formula & symmetry & case & method & remark & result \\
\hline
NaKZnS$_2$ & #156 & - & HSE06 hybrid DFT & - & calculated minimum vertical band gap 1.340 eV \\
Fr$_3$ScF$_6$ & #87 & - & r2SCAN meta-GGA & - & E$_f$ -3.5 eV atom⁻¹ \\
GaAl$_3$P$_2$Bi$_2$ & #160 & +1.5% (0001) biaxial strain, out-of-plane dimension fixed & DFT (PBEsol) & - & E(ε) − E(0) 4.751 meV/atom; half-trace of the in-plane stress tensor (compression negative) 1.911 GPa \\
SnHfSi$_2$O$_8$ & #12 & constrained to the SnGeSi$_2$O$_8$ lattice & r²SCAN50 & - & calculated minimum vertical band gap 9.171 eV \\
AgNa2LaI6 & R3 & - & r2SCAN meta-GGA & - & mass per unit volume 4.466 g/cm^3; average nearest-neighbour interatomic distance 3.102 Å; unit-cell edge length a 7.917 Å; c 21.66 Å; average distance from the Ag site to its 6 nearest neighbors 3.095 Å \\
Ba$_5$SrS$_2$Se$_4$ & #12 & - & DFT (PBEsol) & - & mean atomic volume 33 A^3/atom \\
Sr$_3$CaO$_4$ & #221 & ε_[001] = +0.5%, uniaxial & HSE06+BSE & - & BSE refractive index at 589 nm 2.042 \\
NbRu$_3$ & #194 & - & r2SCAN meta-GGA & - & mass per unit volume 11.32 g/cm^3; average nearest-neighbour interatomic distance 2.701 Å; unit-cell edge length a 5.549 Å; c 4.357 Å; average distance from the Nb site to its 12 nearest neighbors 2.742 Å \\
CdTi$_4$SnC$_2$ & #187 & - & r²SCAN+rVV10 & - & E$_f$ -0.8 eV atom⁻¹ \\
In$_2$Ga$_2$TeSe$_2$S & #8 & - & optPBE-vdW & - & bulk elastic modulus 22 GPa \\
BeHgS$_2$ & #8 & - & N12 & - & average electron effective mass 0.23 m0 \\
Au$_2$AgSb$_2$Sn & #115 & - & BEEF-vdW & - & density of states within about 0.2 eV of the Fermi energy 0.331 states/eV per atom \\
CdHg$_2$MgTe$_4$ & #82 & - & SG4 & - & E$_f$ -0.3 eV atom⁻¹ \\
YFI$_2$ & #194 & +3% (11$\bar{2}$0) biaxial strain, out-of-plane dimension fixed & HSE06+D3 & without LO-TO splitting & highest-frequency Γ mode without LO–TO splitting 297 cm-1 \\
CoPd$_8$ & #139 & - & DFT (PBEsol) & - & bulk elastic modulus 205 GPa \\
Al$_4$NP$_2$As & #115 & - & DFT-LDA & - & average electron effective mass 0.18 m0 \\
Sr$_2$SnPbSi & #6 & +2.4% (010) biaxial strain & HSE06 hybrid DFT & - & calculated band gap 0.0 eV \\
TiMoGe$_2$Si$_2$ & #22 & - & WC & - & density of states within about 0.4 eV of the Fermi energy 0.391 states/eV per atom \\
HfTi$_2$Fe$_3$Al$_6$ & #44 & - & vdW-DF-cx & doubtful: it includes the strain energy of another functional's geometry & E$_f$ -0.3 eV atom⁻¹ \\
Ga4TeS3 & P3m1 & -0.75% biaxial strain in the (0001) plane & vdW-DF2 & - & mean atomic volume 27 A^3/atom \\
Mn$_5$Fe & #189 & +2.25% [11$\bar{2}$0]/[1$\bar{1}$00] shear strain & r2SCAN meta-GGA & - & density of states within about 0.2 eV of the Fermi energy 1.197 states/eV per atom; E(ε) − E(0) 2.026 meV/atom; shearing stress (τ) 2.675 GPa \\
γ-InSe & R3m & +2.25% shear strain between [1-100] and [11-20] & PET-OMat-S+D3(BJ) (machine-learned potential) & - & lowest optical-branch frequency at the BZ center (negative for an imaginary mode) 32.31 cm-1 \\
Zn$_2$CdSe$_3$ & #24 & - & HSE06 hybrid DFT & - & calculated band gap 1.2 eV \\
Mo$_3$AlCN & #164 & - & PET-OMAD-S (machine-learned potential) & doubtful: it relaxed to a cell whose proportions differ from the given one's by over 8% & modulus of rigidity (Hill average) 72.24 GPa; VRH Young's modulus 194.6 GPa; C$_{11}$ 263.5 GPa; C$_{12}$ 146.2 GPa; C$_{13}$ 206.9 GPa; C$_{33}$ 325.8 GPa \\